First-principles data

## InGaZnO4 (amorphous, quench rate = 3 K/ps), Ga atom (bonded to 5 O; 2.67 Å from the defect) at an O vacancy (charge 0; the missing O was bonded to 1 In, 1 Ga and 2 Zn; nearest metals Zn at 1.4 Å, Zn at 1.7 Å, In at 2.3 Å, Ga at 2.7 Å and Ga at 3.1 Å)
HSE06 on r2SCAN geometries results
remark: such values missed their lab check; a learned potential made the glass; includes a lasting rearrangement of the glass
⁷¹Ga C_Q: 15.7 MHz